Simulation summary

PBEsol gives O replacing N in the TiN(111)/m-HfO<sub>2</sub>(001)/TiN(111) MIM stack (interface 1, 0.8 Å from the electrode's outermost plane, site with 6 Ti neighbours, 6.3×10¹³ per cm²) (remark: one site in one model; the defect moves or rebonds away from this site; not checked against measurements) a formation energy at the electrode's Fermi level (against O2 molecules and N2 molecules) of -1.08 eV.
r2SCAN predicts that interstitial oxygen in a monoclinic ZrO<sub>2</sub>(010) stack between TiN(001) electrodes (interface 2, 9.2 Å between the defect and the outermost electrode plane, in m-phase ZrO<sub>2</sub>, 9.2·10¹³ cm⁻²) (remark: one site in one model; the defect moves or rebonds away from this site; includes a wider rearrangement of the stack; a lone defect's would differ; only one void was searched; not checked against measurements) has a formation energy at the electrode's Fermi level (against O2 molecules) of -4.10 eV.
r2SCAN gives an interstitial O atom in a stack of amorphous Al<sub>2</sub>O<sub>3</sub> between two Mo(110) electrodes, with 6.2 excess O atoms per nm² (interface 1, 6.2 Å from the electrode's outermost plane, within the amorphous Al<sub>2</sub>O<sub>3</sub>, 8.9×10¹³ per cm²) (remark: one site in one model; includes a wider rearrangement of the stack; a lone defect's would differ; only one void was searched; not checked against measurements) a formation energy at the electrode's Fermi level (against O2 molecules) of -3.65 eV.
LAK gives interstitial H in a stack of orthorhombic Hf0.5Zr0.5O2 between TiN(111) electrodes with 5.6 more O per nm² (d = 2.2 Å from the electrode's outermost plane, interface 2, 6.3×10¹³ cm^-2) (remark: one site in one model; not checked against measurements) a formation energy at the electrode's Fermi level (against H2 molecules) of 0.45 eV.